Calculated properties

## InGaZnO₄ (indium gallium zinc oxide) [P2/m], Si_Ga-V_In complex, with an ordered cation distribution, In sublattice site surrounded by 6 O at 2.19 Å on average, net spin moment 2 μB when the charge is 0 and 1 μB when it is -1
HISS results
remark: one charge is never the lowest (negative U); the same atoms are lower as another defect; such barriers missed their lab check, and real ones can be far lower
E_b (Marcus), electron capture, q = 0: 0.24 eV
non-radiative hole-capture barrier by Marcus theory, starting from charge state -1: 0.02 eV

## cubic gallium(III) arsenide, point defect Ga_As, spin magnetic moments of 1 and 0 μB in charge states -1 and -2, respectively
HSE06 + one-dimensional multiphonon theory results
remark: such values missed their lab check badly, and real capture can be far faster
electron capture cross-section σ_n at 300 K via direct multiphonon emission, defect charge q = -1 before capture: 5.2e-19 cm²
electron capture cross-section σ_n at 150 K via direct multiphonon emission, defect charge q = -1 before capture: 4.7e-20 cm²
electron capture cross-section σ_n at 450 K via direct multiphonon emission, defect charge q = -1 before capture: 1.4e-18 cm²
direct multiphonon rate coefficient for electron capture at T = 300 K into the defect with initial charge q = -1: 2.5e-11 cm³/s
E_a of the electron capture cross section around 300 K, defect initially in charge state -1: 0.07 eV

## reaction Cu(P(CH3)3)Cp(g) + 1/2 chd(g) → Cu(s) + 1/2 C6H6(g) + CpH(g) + P(CH3)3(g), chd: 1,3-cyclohexadiene
RPBE//rev-vdW-DF2 results
remark: this method missed its lab check, putting depositions too far uphill
electronic energy change of the reaction, ΔE: -0.50 eV
ΔG_rxn (200 °C, each gas at 1 bar): -1.17 eV
ΔG_rxn (300 °C, each gas at 1 bar): -1.29 eV
ΔG_rxn (400 °C, each gas at 1 bar): -1.41 eV

## monoclinic zirconium oxide, Ga_Zr-Hf_Zr complex, charge 0, spin 1/2, about C1 symmetry, nucleus: O with 1 Ga at 1.91 Å and 2 Zr at 2.03 to 2.15 Å, 2.74 Å from the atom with the most spin
PBEsol on HSE06 geometries results
remark: a lower, rearranged state exists
a_iso(¹⁷O): -3.64 MHz
anisotropic part b of the ¹⁷O hyperfine interaction (A∥ = a_iso + 2b): -8.36 MHz
¹⁷O C_Q: -1.84 MHz
spin-up minus spin-down electron count in the atom's Voronoi cell: 0.052 electrons

## Si(110), with one H on each top Si atom, etch step OH(g) → OH (on the site's own Si and its neighbour Si), with the surface's Si-Si parted (the first reaction of OH• near the Si-Si back bond of (*Si)(*SiH)2Si(OH)), 1.25 nm² cell
HSE06-D3(BJ)//r²SCAN+rVV10 with a ωB97M-V cluster correction results
remark: r2SCAN+rVV10 missed its lab check on barriers; a barrierless path may exist; a lower path may exist; another bond may react more easily; semilocal DFT tends to lower or remove radicals' barriers
forward activation energy, relative to the initial state (IS): 0.14 eV
transition-state energy relative to the separated reactants: -1.83 eV
backward reaction barrier: 0.16 eV

## ferroelectric orthorhombic (Pca2_1) Hf₀.₅Zr₀.₅O₂(001) sandwiched between TiN(110) electrodes under short-circuit conditions, thickness: 8 cation planes, alloy: ordered, electrodes: TiN (B1) strained to the film, model: abrupt single-domain, P reference: cubic fluorite
LDA on r²SCAN+rVV10 geometries results
remark: not checked against measurements
internal electric field along the film normal (positive along the polarization): -7.5 MV/cm

## Ir (iridium) [Fm-3m], substitutional-interstitial Cu-N pair (Cu on the Ir site), 4.25 Å pair in a 108-site cell, 1 host atom common to both first shells, N–Ir coordination number 4
PBEsol on rescaled r²SCAN geometries results
remark: not checked against measurements
binding energy (positive for attraction): 0.078 eV

## NiCp(NO) adsorbed on Al/Ni-terminated NiAl(110) precovered with 6.4 CH3 per nm², 0.94 nm² of surface per periodic cell
rev-vdW-DF2 results
remark: this method missed its lab check on clean surfaces
adsorption energy (negative values indicate binding): -1.64 eV
change in adsorption energy relative to the clean surface (positive = weaker binding): 0.46 eV

## O-doped InAlP₂ (P4̅m2), 3.12% O_P, 6.8×10²⁰ cm⁻³, ordered alloy, periodic dopants in charge state q = 0, undoped lattice parameters from r2SCAN, w/o SOC
LAK on r²SCAN geometries results
remark: not checked against measurements
v_doped/v_undoped (conduction band velocity, supercell folding corrected, at the filling level for one electron per dopant): 0.92
unfolded conduction band (CB) weight at the Fermi level for an electron density equal to the dopant density: 83 %
O-derived fraction of the conduction band (CB) at the nominal Fermi level for one electron per impurity: 0.8 %
percentage contribution of the replaced atom to the undoped conduction band, at the level it would fill to if each dopant gave one electron: 1.1 %

## 2H-aluminium nitride, Sc_Al-V_N complex, charge 0, spin 1/2, about Cs symmetry, nucleus: Al with 4 N at 1.86 to 1.90 Å, 3.26 Å from the atom with the most spin, mean of 2 alike
r²SCAN on HSE06 geometries results
remark: the sign means little, as η is near 1
e²qQ/h of ²⁷Al: 2.29 MHz

## hexagonal lanthanum(III) oxide [P-3m1], Al_La-V_La complex, charge -3, C1 but nearly Cs symmetry, local vibrational mode: the 3rd highest of 4
r²SCAN results
remark: its lab check passed, but had no case like this
harmonic wavenumber: 635 cm-1
harmonic LVM frequency with one ¹⁶O located 1.81 Å from the defect Al replaced by ¹⁸O: 624 cm-1

## gas-phase dissociative ionization e⁻ + RhCp(vtms) → RhCp + SiMe3(vinyl)⁺ + 2 e⁻, vtms: vinyltrimethylsilane
r²SCAN-D4//ωB97X-D3(BJ) results
remark: not checked against measurements
thermochemical threshold E_th(0 K): 11.30 eV